First-principles data

formula; space group; case; method; remark; result
trigonal ordered MoS0.25Se1.25Te0.5; P3m1, no. 156; neutral Mo vacancy defect (v_Mo) (site 4 of 4), 36 atoms per supercell; SCAN+rVV10; doubtful; "net spin moment of the cell 0.256 μB; largest spin moment on one atom 0.041 μB"
triclinic US2O9; P-1, no. 2; N incorporated on the O sublattice (N_O) (site 1 of 9), 1 in every 18 substituted; r2SCAN0; doubtful; theoretical widest gap near the Fermi level 3.978 eV
(100)-oriented orthorhombic Pt2Al surface; Pnma, no. 62; film thickness 10.8 Å; LDA; -; density of states within about 0.2 eV of the Fermi level 0.415 states/eV per atom
cubic TiMnCoGe; F-43m, no. 216; -; PBEsol; -; "lattice constant a 5.755 Å; density 8.167 g/cm³; mean distance to the nearest neighbour 2.492 Å; shortest distance between two atoms 2.492 Å"
(11-20)-oriented rhombohedral CoPt2Cu surface; R3m, no. 160; film thickness 8.0 Å; r2SCAN; -; "density of states within about 0.2 eV of the Fermi level 0.691 states/eV per atom; largest spin moment on one atom 2.206 μB"
AgAu2InSb2; P-4m2; neutral Au vacancy, 24-atom cell; r2SCAN+SOC; -; density of states within about 0.4 eV of the Fermi level 0.368 states/eV per atom
(100)-oriented orthorhombic Mg2MnSe3 surface; Imm2, no. 44; film thickness 4.2 Å; HSE06; not the ground state; net magnetic moment 0.83 μB/atom
rhombohedral RbGdO2; R-3m, no. 166; -; r2SCAN; -; largest spin moment on one atom 6.927 μB
trigonal Ni3AuInBi; P3m1, no. 156; -; SevenNet-0 (machine-learned potential); -; "elastic constant C44 7.96 GPa; Poisson's ratio (Hill average) 0.453; longitudinal speed of sound in a polycrystal 3.371 km/s; transverse speed of sound in a polycrystal 0.984 km/s; elastic Debye temperature 132.3 K"
rhombohedral AcFBrI; R3m, no. 160; free-standing 2D crystal, 3-layer-thick film; r2SCAN+D3(BJ)+SOC; -; mean electron effective mass 0.57 m_e
(100)-oriented orthorhombic HfTi2N2 surface; Immm, no. 71; film thickness 6.2 Å; r2SCAN; -; surface energy 2.99 J/m2
V2Pt3Zn; P4/mmm; (110) surface, 7.7 Å film; SOGGA; -; density of states within about 0.2 eV of the Fermi level 1.021 states/eV per atom
AsO2; -; P substituting for O (site 1 of 3) in a sheet, 1 in 16; PBEsol; doubtful; electron affinity 6.29 eV
cubic MoAl; Fd-3m, no. 227; Ge incorporated on the Al sublattice (Ge_Al), 1 in every 16 substituted; LDA; doubtful: the average over energy may be far from the value at the Fermi level itself, and can even change the other way; density of states within about 0.4 eV of the Fermi level 0.377 states/eV per atom
tetragonal Sr4YSe5; I4/m, no. 87; Te incorporated on the Se sublattice (Te_Se) (next to 4 Sr and 2 Y), 1 in every 15 substituted; rev-vdW-DF2; -; substitution energy 0.74 eV
tetragonal Pt2CuAl; P4/mmm, no. 123; As incorporated on the Al sublattice (As_Al), 1 in every 8 substituted; r2SCAN; -; density of states within about 0.4 eV of the Fermi level 0.241 states/eV per atom